Simulation summary

We ran HSE06 hybrid DFT on CN (space group Pnnm) (-1.5% biaxial strain in the (010) plane) and found that its lowest optical-branch frequency at the BZ center (negative for an imaginary mode) is 329.6 cm^-1.
When thortveitite-type indium pyrosilicate (-2.4% uniaxial strain along [010], other dimensions held) is calculated with DFT (PBEsol), the lowest optical-branch frequency at the BZ center (negative for an imaginary mode) is 106.2 cm^-1, the mean high-frequency relative permittivity is 3.490 and the n∞ (orientational average) is 1.868.
When MgLiCuSnS4 (space group I-4) (+3% biaxial strain in the (001) plane, other dimensions held) is calculated with HSE06 hybrid DFT, the lowest optical-branch frequency at the BZ center (negative for an imaginary mode) is 82.58 cm^-1.
When alpha-CO (space group P213) (at 1 GPa) is calculated with PET-OMat-S+D3(BJ) (machine-learned potential), the lowest optical-branch frequency at the BZ center (negative for an imaginary mode) is 103.3 cm^-1.
We ran optB86b-vdW on B2NP (space group P-4m2) (at 4 GPa) and found that its lowest optical-branch frequency at the BZ center (negative for an imaginary mode) is 409.1 cm^-1.
When m-zirconium(IV) oxide is calculated with DFT (PBEsol), the lowest optical-branch frequency at the BZ center (negative for an imaginary mode) is 106.2 cm^-1, the Tr(κL)/3 at 300 K is 10.60 W/(m K) and the Tr(κL)/3 at 300 K with zero isotopic mass variance is 10.71 W/(m K). In the lab, it shows a thermal conductivity of 7.1 W/(m K) (monoclinic, ceramic, 298 K, undoped).
We ran PET-OMAD-S (machine-learned potential) on B6TaW2 (space group R-3m, rhombohedral) (-1% uniaxial strain along [11-20]) and found that its lowest optical-branch frequency at the BZ center (negative for an imaginary mode) is 88.69 cm^-1.
When YRh3Ga2 (space group P6/mmm) is calculated with HSE06 hybrid DFT, the lowest optical-branch frequency at the BZ center (negative for an imaginary mode) is -27.91 cm^-1.
We ran PET-OMat-S (machine-learned potential) on AgAl2B6 (space group P6/mmm, hexagonal) and found that its lowest optical-branch frequency at the BZ center (negative for an imaginary mode) is 163.8 cm^-1.
We ran PET-OMat-S (machine-learned potential) on Nb4Pt (space group R-3m) and found that its lowest optical-branch frequency at the BZ center (negative for an imaginary mode) is 104.4 cm^-1.
When AgKO2 (space group C2/c, monoclinic) (+1.5% biaxial strain in the (001) plane) is calculated with DFT (PBEsol), the lowest optical-branch frequency at the BZ center (negative for an imaginary mode) is 91.12 cm^-1, the mean high-frequency relative permittivity is 3.775 and the n∞ (orientational average) is 1.943.
When ZnSnBi2 (space group R3m) is calculated with r2SCAN meta-GGA, the lowest optical-branch frequency at the BZ center (negative for an imaginary mode) is 26.85 cm^-1.